DFT results

Compound & Space group & Method & Remark & Bulk modulus K [GPa] \\
\hline
Au3GaSb2 & I4/mmm & PET-OMat-S (machine-learned potential) & - & 67 \\
Al2SeSTe & Cc & SevenNet-l3i5 (machine-learned potential) & - & 25 \\
In$_2$BSb$_3$ & I-4m2 & PBEsol & - & 54 \\
SnPbBe2SeTe3 & Pm & SevenNet-l3i5 (machine-learned potential) & - & 32 \\
Hf3TaTi6Ir2 & R3m & MACE-MPA-0 (machine-learned potential) & - & 148 \\
AlAuS$_2$ & R-3m & rev-vdW-DF2 & - & 83 \\
CuZnSb & Cmcm & rVV10 & - & 43 \\
CdZn$_3$Be$_2$Te$_6$ & P1 & SevenNet-0 (machine-learned potential) & - & 46 \\
AgBa$_2$KBr$_6$ & R3 & MACE-MPA-0 (machine-learned potential) & - & 19 \\
RhNi$_3$Mg$_8$ & C2/m & SevenNet-l3i5 (machine-learned potential) & - & 54 \\
Re$_3$SnS$_6$Se$_2$ & P3m1, no. 156 & rVV10 & - & 51 \\
WTa$_2$TiN$_4$ & P3m1 & PBEsol & - & 348 \\
Au$_2$InAsSe$_4$ & P1 & r2SCAN & - & 17 \\
Al$_4$NAs$_2$P & I-4 & LDA & - & 99 \\
AgCuAl2S4 & I-4 & PBEsol & - & 83 \\
AlPdSr$_2$ & R3m & PET-OMat-S (machine-learned potential) & - & 37 \\
monoclinic RuP$_4$ & - & PET-OMAD-S (machine-learned potential) & - & 149 \\
VW$_3$N$_4$ & Pm & PBEsol & - & 281 \\
Zn$_5$Hg$_2$MgSe$_8$ & P3m1 & PBEsol & - & 58 \\
VMo3 & Fm-3m & HSE06 & - & 272 \\
SnGe3Si6 & Imm2 & BEEF-vdW & - & 72 \\
PtNi2Ga3 & P4/mmm & PET-OMat-S (machine-learned potential) & - & 151 \\
CsInI2 & R-3m & PET-MAD-S 1.6 (machine-learned potential) & - & 11 \\
Co2Al2Ge & P-3m1 & PBEsol & - & 163 \\
Zn$_4$SiGeO$_8$ & F-43m & PBEsol & - & 194 \\
CrSc$_5$ & Cmmm & PET-OMat-S (machine-learned potential) & not the ground state & 51 \\
InPdO$_2$ & P6$_3$/mmc & SevenNet-l3i5 (machine-learned potential) & - & 127 \\
BiMgTlBr$_6$ & P312 & PBEsol & - & 16 \\
ZnNi$_2$Y & P6$_3$/mmc & SevenNet-0 (machine-learned potential) & - & 100 \\
ZnPt$_2$Mg & P4/mmm & PBEsol & - & 168 \\
Sn$_4$O & Pm-3m & MACE-MPA-0 (machine-learned potential) & - & 67 \\
In$_7$As$_2$Sb$_5$ & R3m & PET-MAD-S 1.6 (machine-learned potential) & - & 46 \\